Calculated properties

GeAs2 (Pbam, no. 55)
functional: r2SCAN+rVV10
bulk modulus: 27 GPa